Ti3NbGa2N2 (titanium niobium gallium nitride) [P3m1, No. 156] | DFT-PBEsol | minimum optical phonon frequency ω_min at the Γ point (imaginary modes negative): 93.97 cm⁻¹
CoAl2Si (cobalt aluminum silicide) [P63/mmc, No. 194] | DFT-PBEsol | minimum optical phonon frequency ω_min at the Γ point (imaginary modes negative): -133.8 cm⁻¹
NaScBi2O6 (sodium scandium bismuth oxide) [R3, No. 146] | MACE-MPA-0 (machine-learned potential) | minimum optical phonon frequency ω_min at the Γ point (imaginary modes negative): 106.8 cm⁻¹
BaRh2As2 (barium rhodium arsenide) [I4/mmm, No. 139], on the lattice of BaRh2P2 | DFT-r2SCAN | minimum optical phonon frequency ω_min at the Γ point (imaginary modes negative): 97.66 cm⁻¹
Sc2AlN3 (scandium aluminum nitride) [Pmmm, No. 47] | PET-OMat-S (machine-learned potential) | minimum optical phonon frequency ω_min at the Γ point (imaginary modes negative): 21.63 cm⁻¹
Pd-Cu-In compound Pd3CuIn2 [P4/mmm, No. 123] | DFT-HSE06 | minimum optical phonon frequency ω_min at the Γ point (imaginary modes negative): 72.98 cm⁻¹
Ta-Ag-Cu compound TaAg2Cu3 [P4mm, No. 99] | DFT-PBEsol | minimum optical phonon frequency ω_min at the Γ point (imaginary modes negative): 74.83 cm⁻¹
Au-Sn compound AuSn2 [R-3m, No. 166] | DFT-r2SCAN | minimum optical phonon frequency ω_min at the Γ point (imaginary modes negative): 89.18 cm⁻¹
Ti-Ir-Co-Al compound TiIrCoAl [F-43m, No. 216] | DFT-HSE06 | minimum optical phonon frequency ω_min at the Γ point (imaginary modes negative): 190.3 cm⁻¹
Pt3Ni3Ge2Si [P-62m, No. 189] | MACE-MPA-0 (machine-learned potential) | minimum optical phonon frequency ω_min at the Γ point (imaginary modes negative): 69.89 cm⁻¹
L12 NiPt3 | HSE12s (remark: doubtful) | minimum optical phonon frequency ω_min at the Γ point (imaginary modes negative): 118.3 cm⁻¹
Rb2NaP [P63/mmc] | DFT (LDA) | minimum optical phonon frequency ω_min at the Γ point (imaginary modes negative): 53.77 cm⁻¹
TaCo2B2 (tantalum cobalt boride) [I4/mmm, No. 139], -2.25% biaxial strain in the (110) plane, other dimensions held | SevenNet-l3i5 (machine-learned potential) | minimum optical phonon frequency ω_min at the Γ point (imaginary modes negative): 149.1 cm⁻¹
Heusler VRu2Si, at 7.5 GPa | PET-OMat-S (machine-learned potential) (remark: not the ground state) | minimum optical phonon frequency ω_min at the Γ point (imaginary modes negative): 231.8 cm⁻¹
Ca3As2P [P-62m], +1.5% uniaxial strain along [0001], other dimensions held | DFT-r2SCAN | minimum optical phonon frequency ω_min at the Γ point (imaginary modes negative): 90.53 cm⁻¹
Li5VO5 (lithium vanadium oxide) [C2/m, No. 12] | r2SCAN+D3(BJ)-ATM | minimum optical phonon frequency ω_min at the Γ point (imaginary modes negative): -415.0 cm⁻¹ | mean high-frequency relative permittivity: 4.768 | mean long-wavelength refractive index: 2.183